r2SCAN on r2SCAN+rVV10 geometries predicts that a C atom (bonded to 3 H and C; one of 3 alike) of intact adsorbed dicobalt hexacarbonyl tert-butylacetylene on clean, distorted cubic TaN(100) surface (areal coverage of 0.65 per square nanometer) (remark: the thin slab distorts; the surface is metastable, as it has a lower form; a lower magnetic state wasn't used; partly dissociated, with a bond stretched by over 18%; the hole is probably overscreened in this small cell; a charge-transfer final state, so the main line may lie higher) has a final-state Bader charge of C, including the core-hole charge of -1.07 e and an increase in the adsorbate's Bader electron population with the core hole (an overestimate of the charge transfer) of 0.69.
PBEsol ΔSCF on r2SCAN+rVV10 geometries gives a C atom (in C4H13N2Si; bonded to 3 H and N; one of 4 alike) of the adsorbed product of the step O-H* + SiH(NMe2)3 → O-SiH(NMe2)2* + HNMe2 on (-111)-oriented monoclinic HfO$_{2}$ with a hydroxylated surface holding 2.3 terminal OH, 2.3 bridged OH and 2.3 H$_{2}$O per square nanometre (areal coverage of 0.76 per square nanometer) (remark: its lab check passed, but had no case like this; the product may have lower forms) a C 1s BE (vs. E$_{vac}$ of the adsorbate-free surface, one-point calibration to experiment) of 290.21 eV.
r2SCAN+rVV10 gives the reaction O-H* + InMe2(dmp) → O-InMe2* + NMe2Pr (first ligand exchange; dmp = 3-dimethylaminopropyl) on bixbyite In$_{2}$O$_{3}$(111) with a bridging hydroxyl coverage of 3.4 OH/nm² (in-plane supercell area 1.78 nm²) a transition-state interatomic distance of the H–C bond made in the reaction of 1.37 Å, a transition-state interatomic distance of the In–O bond made in the reaction of 2.11 Å, a TS bond length of the O–H bond that is cleaved of 1.27 Å, a TS bond length of the In–C bond that is cleaved of 3.82 Å, a TS bond length of the In–N bond that is cleaved of 2.55 Å and a lower bound on the size of the imaginary frequency along the reaction coordinate at the TS of 1212 cm^-1.
HSE06 on r2SCAN geometries predicts that an O atom (bonded to 2 Ga and 1 Zn; 2.58 Å from the defect) at an O vacancy (charge +2; the missing O was bonded to 2 Ga and 1 Zn; nearest metals Ga at 1.8 Å, Zn at 2.4 Å, Ga at 2.5 Å, Ga at 3.2 Å and Ga at 3.5 Å) in amorphous gallium-zinc oxide (5:1 Ga:Zn) (remark: such values missed their lab check; a learned potential made the glass) has a ¹⁷O C_Q of 4.62 MHz.
ωB97X-D3(BJ) gives the gas-phase reaction HfCp2Cl2 + cyclo[CH2SiH2CH2SiH2] → Hf(CH2SiH2CH2SiH2(cyclo[CHCHCHCHCH]))CpCl2 (second reactant: a molecular model of a carbosilane ring of two Si; surface modeled: a low-k organosilicate) a Hirshfeld charge of the hafnium atom in the product of 0.58 e and a Hirshfeld partial charge on Si at the reaction center of the product of 0.34 e.
r2SCAN ΔSCF on r2SCAN+rVV10 geometries predicts that an In atom (in CH3In; bonded to C, and to 4 O of the surface) of the adsorbed product of the step O-H* + O-InMe2* → (O)2InMe* + CH4 (earlier: InMe3 binds at O-H and loses Me as CH4) on hydroxylated rutile SnO$_{2}$(110) with 4.7 terminal and 4.7 bridging OH per nm² (areal coverage of 0.78 per square nanometer) (remark: its lab check passed, but had no case like this; its calibration, in a metal, may not carry over; the product may have lower forms) has an In 3d5/2 BE (vs. E$_{vac}$ of the adsorbate-free surface, one-point calibration to experiment) of 450.34 eV.
r2SCAN+rVV10 gives w-GaN:Fe with Fe at 8.33% of cation sites (stress-free, single Ga$_{44}$Fe$_{4}$N$_{48}$ special quasirandom structure, lowest-barrier path found without constraints for polarization reversal in 48 formula units) (remark: not checked against measurements) a ferroelectric switching barrier of 120.1 meV per formula unit.
r2SCAN-D4//ωB97X-D3(BJ) predicts that the reactant complex of the gas-phase abstraction Pt(MeCp)(CH3)3 + Br → Pt(MeCp)(CH2)(CH3)2 + HBr (spin doublet) (remark: not checked against measurements) has a ΔH_298 with respect to the isolated reactants of -104.8 kJ/mol.
LC-ωPBE-D3(BJ)/SMD//B3LYP-D4 predicts that Si–N acid hydrolysis with H$_{3}$O⁺(aq) at Si(NH$_{2}$)$_{2}$-NH in cyclo-Si(NH$_{2}$)$_{2}$NH(SiH$_{2}$NH)$_{3}$ (Si3N4 cluster model) (3 additional explicit H₂O, etchant at 1 mol L⁻¹, associative reaction path) (remark: this method missed its lab check) has an Int3 adduct free energy vs. free reactants (25 °C) of -43.2 kJ/mol, a free energy ΔG of the fourth reaction intermediate referenced to infinitely separated reactants (adduct, 25 °C) of -41.9 kJ/mol, a fourth transition-state free energy with respect to infinitely separated reactants (silicon–nitrogen bond cleavage, 25 °C) of -30.4 kJ/mol and a Gibbs free energy of the product complex relative to the separated reactants at 25 °C of -105.0 kJ/mol.
rev-vdW-DF2 gives adsorbed Ru(EtCp)2 on an adsorbate-free Pd(111) surface (adsorbed without dissociation, 0.95/nm²) (remark: partly dissociated, with a bond stretched by over 18%) a shortest Ru-Pd bond length between adsorbate and surface of 2.52 Å.
ωB97M-V/C-PCM//B3LYP-D4 with no outer waters and a literature proton hydration energy predicts that the solution-phase equilibrium [La(C$_{2}$H$_{6}$O$_{7}$P$_{2}$)(H$_{2}$O)$_{6}$]⁺ ⇄ [La(C$_{2}$H$_{5}$O$_{7}$P$_{2}$)(H$_{2}$O)$_{5}$] + H⁺ + H$_{2}$O (solvent: water) (ligand, in any protonation state: 1-hydroxyethane-1,1-diphosphonate) (remark: the same calculation in ωB97M-V/SMD missed its lab check) has an acid ionization constant (pK_a) at 25 °C of 4.9.
ωB97M-V//ωB97X-D3(BJ) gives the gas-phase oxidative addition Rh(C$_{2}$H$_{4}$)$_{2}$(acac) + PH$_{3}$ → RhH(C$_{2}$H$_{4}$)$_{2}$(acac)(PH$_{2}$) (acac: acetylacetonate) (remark: this method missed its lab check on transition metals' reaction enthalpies) a molar reaction enthalpy Δ$_{r}$H at T = 298 K of 19.6 kJ/mol, a reaction Gibbs free energy (T = 100 °C, p = 1 bar) of 71.1 kJ/mol, a reaction Gibbs free energy (T = 200 °C, p = 1 bar) of 84.9 kJ/mol, a reaction Gibbs free energy (T = 300 °C, p = 1 bar) of 98.5 kJ/mol and a reaction Gibbs free energy (T = 400 °C, p = 1 bar) of 111.8 kJ/mol.
HSE06 predicts that an O vacancy near the interface of HfSiO4 on Si(001) (5.6 Å into the amorphous HfSiO4 from interface 1, the upper (001) face of Si against HfSiO4, at a site bonded to 1 Hf + 1 Si) (remark: one site in one model) has a net magnetic moment (spin only) in charge state +2 of 0.00 μ_B and a shortest interatomic distance across the vacant site, Si-Hf, for charge state q = +2 of 4.75 Å.
HSE06 predicts that the complex formed by a Ga vacancy and a Be dopant on a Ga site (VGa–BeGa) in wurtzite gallium mononitride (charge -1, spin 3/2, about C1 symmetry, nucleus: Ga with 4 N at 1.93 to 1.97 Å, 1.93 Å from the atom with the most spin) (remark: the isotropic part lacks core polarization) has an isotropic hyperfine parameter a(⁶⁹Ga) of -38.1 MHz and an axial hyperfine coupling constant b of ⁶⁹Ga (with A∥ = a + 2b) of 1.26 MHz.
ωB97M-V/SMD//B3LYP-D4 with no outer waters and a literature proton hydration energy predicts that the solution-phase equilibrium [Sn(H$_{3}$SiO$_{4}$)(H$_{2}$O)$_{4}$]⁺ ⇄ [Sn(H$_{3}$SiO$_{4}$)(OH)(H$_{2}$O)$_{2}$] + H⁺ + H$_{2}$O (solvent: water) (ligand, in any protonation state: silicate) (remark: this method missed its lab check; the method's mean absolute error on like measurements is 4.1 log units) has an acid ionization constant (pK_a) at 25 °C of -0.6 and a ΔG°_rxn(25 °C) of -3.4 kJ/mol.
HSE06 gives O vacancy with 2 added F atoms near the monoclinic HfO$_{2}$(001)/amorphous SiO$_{2}$ interface (z = 6.2 Å into amorphous SiO$_{2}$, with z = 0 at interface 1) (remark: one site in one model; includes a wider rearrangement of the stack; not checked against measurements) a binding energy (positive if bound) relative to 2 separate atoms of interstitial F 4.7 Å into the amorphous SiO2 (Fermi level at the VBM of monoclinic HfO2) of 4.13 eV and a binding energy (positive if bound) relative to 2 separate atoms of interstitial F 4.7 Å into the amorphous SiO2 (Fermi level at mid-gap of monoclinic HfO2) of 4.13 eV.
r2SCAN+rVV10//rev-vdW-DF2 gives H elimination from adsorbed SiH$_{3}$N(CH$_{3}$)$_{2}$ to adsorbed SiH$_{2}$N(CH$_{3}$)$_{2}$ on Si-terminated RhSi(011) (MnP-type, lattice axes b < a < c) carrying 10.1 F/nm² (slab cell with a surface area of 1.58 nm²) (remark: the same calculation in rev-vdW-DF2 missed its lab check on clean surfaces' barriers; the layer has a lower arrangement that the search missed; the surface itself rearranges; counts from the reactant's rearranged layer; may include a further rebuilding of the surface; any barrier to entering the layer is left out) an apparent activation barrier, referenced to the gas-phase reactant of -0.83 eV.
BEEF-vdW on rev-vdW-DF2 geometries gives an ordered monolayer of the carboxylic acid C7H5F9O2 (R-COOH → RCOO* + ½ H2, R = 1H,1H,2H,2H-perfluorohexyl) on bare Co(0001) (remark: not checked against measurements; a small difference, which magnifies errors) a reaction energy ΔE$_{r}$ per molecule inserted into the monolayer (from 2.72 to 3.17 molecules/nm², negative if downhill) of -1.9 eV and a reaction energy ΔE$_{r}$ per molecule inserted into the monolayer (from 3.17 to 3.81 molecules/nm², negative if downhill) of -1.0 eV.
ωB97M-V/SMD//B3LYP-D4 predicts that the aqueous cleavage of the W-O bond of WO2(OH)-OWO2OH (a cluster model of WO3) by H3PO4 (3 further explicit waters, etchant at 1 mol/L, a path on which the metal first binds the new group) (remark: this method missed its lab check; includes the metal's uptake of water; the metal may hold too few waters; forms with a further bridge, which can be much lower, were left out) has an electronic energy of the intermediate (bond intact, new non-water ligand on the metal) relative to separated reactants of -138.1 kJ/mol, an electronic energy ΔE of the second TS (rupture of the W–O bond) measured from the separated reactants of -89.7 kJ/mol and an electronic energy of the post-reaction complex with respect to the separated reactants of -100.9 kJ/mol.
HSE06 on r2SCAN geometries predicts that an O atom (bonded to 2 In and 2 Ga at 1.93 to 2.39 Å) in amorphous indium-gallium oxide (1:1 In:Ga) (non-defective cell, melt-quench realization 6) (remark: such values missed their lab check; a learned potential made the glass) has a ¹⁷O C_Q of -3.00 MHz.
HSE06 predicts that the complex formed by a H interstitial defect and a vanadium dopant on a Si site in 4H-carborundum [No. 186] (at the k site of Si, total magnetic moment 0 μ_B for q = +2 and 1 μ_B for q = +1) has a (+/2+) level relative to the valence band maximum of 0.66 eV and a (+/2+) level's depth below the conduction band minimum of 2.48 eV.
harmonic transition-state theory on r2SCAN+rVV10//rev-vdW-DF2 predicts that the surface reaction Si$_{3}$H$_{8}$(ad) → SiH$_{3}$SiH$_{2}$SiH$_{2}$(ad) + H(ad) on the Si termination of tetragonal WSi$_{2}$(112) in the presence of preadsorbed Si (9.6 atoms per nm²) (slab cell with a surface area of 1.24 nm²) (remark: the same calculation in rev-vdW-DF2 missed its lab check on clean surfaces' barriers) has a log10 of the forward rate constant in s⁻¹ at 200 °C of 7.8, a log10 of the forward rate constant in s⁻¹ at 300 °C of 8.5, a log10 of the forward rate constant in s⁻¹ at 400 °C of 9.0 and a log10 of the reaction probability per incident gas molecule at 300 °C of -2.0.
HSE06 on r2SCAN geometries predicts that an O atom (bonded to 1 In and 3 Zn; 3.38 Å from the defect) at interstitial H (charge +1; as a hydroxyl; nearest metals Zn at 2.3 Å, Zn at 2.4 Å, Zn at 2.5 Å, In at 2.6 Å and Zn at 2.7 Å) in amorphous indium-zinc oxide (1:2 In:Zn) (remark: such values missed their lab check; a learned potential made the glass; includes a lasting rearrangement of the glass) has a ¹⁷O C_Q of 2.54 MHz.
r2SCAN+rVV10 gives the band of the O-H stretch of hydrogen-bonded OH bonded to Si (mixed with the O-H stretch of hydrogen-bonded OH bonded to Ge; the lower in wavenumber of 2 such; one mode per cell) at the reacting site before the step Ge-O-H* + Hf(NMe2)4 → Ge-O-Hf(NMe2)3* + HNMe2 (earlier: GeCl4 binds at O-H and loses Cl as HCl, then H2O replaces the grafted group's Cl with OH, releasing HCl (three times)) on (101)-oriented alpha-cristobalite SiO$_{2}$ with 4.9 Q3 Si-OH surface sites per nm² (1.6 nm² per periodic cell) a mean bond length ⟨r⟩ of the stretching bonds of 0.981 Å, a Cartesian interatomic force constant along the bond of 40.8 eV/Å², a contrib. of named motion to band of 75 % and a hydrogen-to-oxygen distance in the hydrogen bond of 1.83 Å.
r2SCAN with HSE06 band edges gives an Au dopant on an Al site (AuAl) in YAG (yttrium aluminium garnet) (substituting at Wyckoff site 24d with 4 O around it at a mean 1.77 Å, best-case growth environment for doping, Au and Al chemical potentials 0 and -6.85 eV versus their elemental reservoirs) (remark: not converged with the cell's size; an unsure finite-size correction; not checked against measurements) a defect formation energy of the +3 charge state for E$_{F}$ at the valence band edge of 1.26 eV.
HSE06 ΔSCF on r2SCAN+rVV10 geometries predicts that a C atom (bonded to H and 2 C; one of 4 alike) of intact adsorbed MgCp2 on hydroxylated monoclinic ZrO$_{2}$(-111) surface (4.5 bridging OH/nm²) (areal coverage of 0.75 per square nanometer) (remark: not checked against measurements; partly dissociated, with a bond stretched by over 18%; a bond of the surface opens) has a chemical shift of the C 1s binding energy against C with H, 2 C and Mg neighbours in magnesocene vapour of -2.10 eV.
HSE06 on r2SCAN+rVV10 geometries gives a single layer of NbOI$_{2}$-structured NbOClI with Cl and I alternating on the bridging sites and the metal atoms paired across Cl (PE phase, fixed FE cell) (remark: not checked against measurements) a total energy with respect to the polar structure of 57.35 meV per 8-atom cell.
HSE06 on r2SCAN geometries predicts that Si$_{3}$Ge:As (P-4m2, [As] = 3.8×10²⁰ cm⁻³, 1.04% of Si sites) (ordered-alloy crystal, periodically repeated neutral dopant, C2v site next to 2 Si and 2 Ge, fixed undoped r2SCAN cell, no spin–orbit coupling) (remark: not checked against measurements; another form is close in energy, and other methods may prefer it) has a band velocity at E$_{F}$ normalised to the undoped value after correction for band folding by the dopant array of 0.99, an unfolded spectral weight at the Fermi level of 94 %, a site-projected band weight on As (Fermi surface) of 2.7 % and a projected weight of the undoped band on the atom to be replaced, at the Fermi surface of 0.7 %.
binary-encounter-Bethe (BEB) theory on G0W0 levels//ωB97X-D3(BJ) gives gaseous SiBrI3 (name: bromotriiodosilane) (remark: this method missed its lab check) a maximum total electron-impact ionization cross section of 23.7 Å².
r²SCAN predicts that platinum dialuminide [No. 225] (CaF2 prototype, tensile axis ∥ [110], all other σ$_{ij}$ = 0) (remark: past the first instability in r2SCAN) has an elastic strain energy per atom under a tensile strain of 17.5% of 231.1 meV/atom.
transition-state theory on HSE06-D3(BJ)//r2SCAN+rVV10 predicts that the reaction Si3H8(g) → Si2H5* + SiH3* (dissociative adsorption; Si2H5 goes to the Si adatom and SiH3 to the Si rest atom) at an adatom and the nearest rest atom (bare Si and bare Si) on clean Si(111)-2×2 with adatoms (1.54 nm² cell) (remark: r2SCAN+rVV10 missed its lab check on barriers) has a lg(r/s⁻¹) per vacant site for reaction from the gas phase at 400 °C and 1 Torr of 2.1, a lg(r/s⁻¹) per vacant site for reaction from the gas phase at 600 °C and 1 Torr of 1.8, a lg(r/s⁻¹) per vacant site for reaction from the gas phase at 800 °C and 1 Torr of 1.7, a lg(r/s⁻¹) per vacant site for reaction from the gas phase at 1000 °C and 1 Torr of 1.7, a log10 k for the surface reaction of the adsorbed reactant (k in s⁻¹, 400 °C) of 8.2 and a log10 k for the surface reaction of the adsorbed reactant (k in s⁻¹, 600 °C) of 9.1.
PBEsol gives diffusion of the interstitial O along the coincidence interface of Al3Sc(111) with N-terminated wurtzite AlN(000-1) (4:13 coincidence cell, rotation angle 13.9°, AlN strained by 3.2% and 3.2%) (remark: the same calculation in r2SCAN missed its lab check; an idealized interface) a point-defect segregation energy from bulk Al$_{3}$Sc (negative if exothermic) of -1.75 eV.